{"formula": "Mn₃B₄", "sg": "Immm", "xc": "r2SCAN meta-GGA", "highest magnetic moment on any atom [μ_B]": 2.45, "magnetization [T]": 1.44, "unsigned degree of spin polarisation at EF [%]": 14, "FM stabilisation energy against the most favourable competing order [meV per magnetic atom]": 34, "experiment": "ordered moment = 0.44 μB (orthorhombic, for Mn, 4.2 K, Mn II site)"}
{"formula": "Gd₄Pt₂N", "sg": "Fd3̄m", "xc": "r2SCAN meta-GGA", "highest magnetic moment on any atom [μ_B]": 7.25, "magnetization [T]": 2.35, "unsigned degree of spin polarisation at EF [%]": 1, "FM stabilisation energy against the most favourable competing order [meV per magnetic atom]": 31}
{"formula": "Ac₂NiO₄", "sg": "I4/mmm", "xc": "r2SCAN+U", "highest magnetic moment on any atom [μ_B]": 1.61, "magnetization [T]": 0.00, "FM stabilisation energy against the most favourable competing order [meV per magnetic atom]": -124}
{"formula": "BaCoN", "sg": "Pnma", "xc": "r2SCAN meta-GGA", "highest magnetic moment on any atom [μ_B]": 1.54, "magnetization [T]": 0.00}
{"formula": "Mg₁₂Ni₅Ti₂O₂₁", "sg": "C2", "xc": "r2SCAN meta-GGA", "remark": "the magnetic order is undecided", "highest magnetic moment on any atom [μ_B]": 1.64, "magnetization [T]": 0.06, "FM stabilisation energy against the most favourable competing order [meV per magnetic atom]": -2}
{"formula": "MgMnO2", "sg": "I41/amd", "xc": "r2SCAN+U", "highest magnetic moment on any atom [μ_B]": 4.19, "magnetization [T]": 0.00, "FM stabilisation energy against the most favourable competing order [meV per magnetic atom]": -59}
{"formula": "Co₅Ge", "sg": "C2/m", "xc": "r2SCAN meta-GGA", "highest magnetic moment on any atom [μ_B]": 1.92, "magnetization [T]": 1.44, "unsigned degree of spin polarisation at EF [%]": 58, "FM stabilisation energy against the most favourable competing order [meV per magnetic atom]": 24.4}
{"formula": "Ba₂MnUO₆", "sg": "I4/m", "xc": "r2SCAN+U", "highest magnetic moment on any atom [μ_B]": 4.19, "magnetization [T]": 0.38, "FM stabilisation energy against the most favourable competing order [meV per magnetic atom]": 1}
{"formula": "La₂NdCuAl₂O₉", "sg": "P2/c", "xc": "r2SCAN meta-GGA", "remark": "4f moments left out", "highest magnetic moment on any atom [μ_B]": 0.75, "magnetization [T]": 0.00, "FM stabilisation energy against the most favourable competing order [meV per magnetic atom]": -101}
{"formula": "Sm2MnRhO6", "sg": "P21/c", "xc": "r2SCAN meta-GGA", "remark": "4f moments left out", "highest magnetic moment on any atom [μ_B]": 3.22, "magnetization [T]": 0.00, "FM stabilisation energy against the most favourable competing order [meV per magnetic atom]": -14}
{"formula": "CsTi₃InBi₄", "sg": "P6/mmm", "xc": "r2SCAN+rVV10", "remark": "the magnetic order is undecided", "highest magnetic moment on any atom [μ_B]": 0.58, "magnetization [T]": 0.09, "unsigned degree of spin polarisation at EF [%]": 5, "FM stabilisation energy against the most favourable competing order [meV per magnetic atom]": 0.0}
{"formula": "CaYNi₄", "sg": "F4̄3m", "xc": "r2SCAN meta-GGA", "highest magnetic moment on any atom [μ_B]": 0.11, "magnetization [T]": 0.04, "unsigned degree of spin polarisation at EF [%]": 28}
{"formula": "Y3Ga3Mo2O12", "sg": "Ia-3d", "xc": "r2SCAN meta-GGA", "highest magnetic moment on any atom [μ_B]": 1.70, "magnetization [T]": 0.00, "FM stabilisation energy against the most favourable competing order [meV per magnetic atom]": -5}
{"formula": "Al₇Cr₃Te₁₄", "sg": "P3̄", "xc": "r2SCAN+rVV10", "remark": "the magnetic order is undecided", "highest magnetic moment on any atom [μ_B]": 3.42, "magnetization [T]": 0.16, "unsigned degree of spin polarisation at EF [%]": 100, "FM stabilisation energy against the most favourable competing order [meV per magnetic atom]": 1}
{"formula": "Ti2Ir3Al", "sg": "P-3m1", "xc": "r2SCAN meta-GGA", "highest magnetic moment on any atom [μ_B]": 0.53, "magnetization [T]": 0.23, "unsigned degree of spin polarisation at EF [%]": 76, "FM stabilisation energy against the most favourable competing order [meV per magnetic atom]": 22}
{"formula": "Li₅V₁₂O₃₀", "sg": "P2/m", "xc": "r2SCAN meta-GGA", "remark": "the magnetic order is undecided", "highest magnetic moment on any atom [μ_B]": 0.52, "magnetization [T]": 0.09, "unsigned degree of spin polarisation at EF [%]": 82, "FM stabilisation energy against the most favourable competing order [meV per magnetic atom]": 0.0}
{"formula": "GdPd₁₅Se₃₁Cl", "sg": "P1", "xc": "r2SCAN+rVV10", "remark": "the magnetic order is undecided", "highest magnetic moment on any atom [μ_B]": 6.95, "magnetization [T]": 0.08, "FM stabilisation energy against the most favourable competing order [meV per magnetic atom]": 0.0}
{"formula": "Li31MnO8Cl16", "sg": "P4mm", "xc": "r2SCAN meta-GGA", "remark": "the magnetic order is undecided", "highest magnetic moment on any atom [μ_B]": 3.14, "magnetization [T]": 0.06, "FM stabilisation energy against the most favourable competing order [meV per magnetic atom]": 0.0}
{"formula": "Cu₃WO₆", "sg": "Pa3̄", "xc": "r2SCAN meta-GGA", "highest magnetic moment on any atom [μ_B]": 0.62, "magnetization [T]": 0.00, "FM stabilisation energy against the most favourable competing order [meV per magnetic atom]": -19}
{"formula": "AlAmN₂", "sg": "Fdd2", "xc": "r2SCAN meta-GGA", "highest magnetic moment on any atom [μ_B]": 5.44, "magnetization [T]": 1.29, "FM stabilisation energy against the most favourable competing order [meV per magnetic atom]": 30}
{"formula": "Ba4Sr5Mn8TiO27", "sg": "R3m", "xc": "r2SCAN+U", "highest magnetic moment on any atom [μ_B]": 2.57, "magnetization [T]": 0.00, "FM stabilisation energy against the most favourable competing order [meV per magnetic atom]": -81}
{"formula": "Mg₄TiV₃P₁₆O₄₈", "sg": "P1̄", "xc": "r2SCAN+U", "remark": "the magnetic order is undecided", "highest magnetic moment on any atom [μ_B]": 2.25, "magnetization [T]": 0.15, "FM stabilisation energy against the most favourable competing order [meV per magnetic atom]": 0.0}
{"formula": "FeSi₂O₅(OH)", "sg": "P1̄", "xc": "r2SCAN+U+rVV10", "remark": "the magnetic order is undecided", "highest magnetic moment on any atom [μ_B]": 4.05, "magnetization [T]": 0.53, "FM stabilisation energy against the most favourable competing order [meV per magnetic atom]": 0.0}
{"formula": "CrSeS", "sg": "Imma", "xc": "r2SCAN meta-GGA", "highest magnetic moment on any atom [μ_B]": 2.56, "magnetization [T]": 0.44, "unsigned degree of spin polarisation at EF [%]": 62, "FM stabilisation energy against the most favourable competing order [meV per magnetic atom]": 42}
{"formula": "Nb₄Mn₃Fe", "sg": "Im3̄m", "xc": "r2SCAN meta-GGA", "remark": "the magnetic order is undecided", "highest magnetic moment on any atom [μ_B]": 1.65, "magnetization [T]": 0.10, "unsigned degree of spin polarisation at EF [%]": 34, "FM stabilisation energy against the most favourable competing order [meV per magnetic atom]": 1}
{"formula": "Mn3Fe2Si3", "sg": "P63/mcm", "xc": "r2SCAN meta-GGA", "highest magnetic moment on any atom [μ_B]": 3.20, "magnetization [T]": 1.54, "unsigned degree of spin polarisation at EF [%]": 21, "FM stabilisation energy against the most favourable competing order [meV per magnetic atom]": 18.1}
{"formula": "LiGe10MoTe8Se4", "sg": "P3m1", "xc": "r2SCAN+rVV10", "remark": "the magnetic order is undecided", "highest magnetic moment on any atom [μ_B]": 2.21, "magnetization [T]": 0.06, "FM stabilisation energy against the most favourable competing order [meV per magnetic atom]": 0.0}
{"formula": "KNa₁₁Rh₆F₃₆", "sg": "P1", "xc": "r2SCAN meta-GGA", "remark": "the magnetic order is undecided", "highest magnetic moment on any atom [μ_B]": 0.59, "magnetization [T]": 0.09, "FM stabilisation energy against the most favourable competing order [meV per magnetic atom]": 0.0}
{"formula": "NaBiNiTeO₆", "sg": "P2₁", "xc": "r2SCANh", "highest magnetic moment on any atom [μ_B]": 1.70, "magnetization [T]": 0.00, "FM stabilisation energy against the most favourable competing order [meV per magnetic atom]": -6}
{"formula": "Bi2NiO4", "sg": "P21/c", "xc": "r2SCAN+rVV10", "highest magnetic moment on any atom [μ_B]": 1.62, "magnetization [T]": 0.00, "FM stabilisation energy against the most favourable competing order [meV per magnetic atom]": -8}
{"formula": "Sc₃Zr₄MoN₈", "sg": "I4/mmm", "xc": "r2SCAN meta-GGA", "remark": "the magnetic order is undecided", "highest magnetic moment on any atom [μ_B]": 0.69, "magnetization [T]": 0.06, "unsigned degree of spin polarisation at EF [%]": 17, "FM stabilisation energy against the most favourable competing order [meV per magnetic atom]": 3.5}
{"formula": "Co2NiPt4Au2", "sg": "C2/m", "xc": "r2SCAN meta-GGA", "highest magnetic moment on any atom [μ_B]": 2.18, "magnetization [T]": 0.00, "unsigned degree of spin polarisation at EF [%]": 0.00, "FM stabilisation energy against the most favourable competing order [meV per magnetic atom]": -11}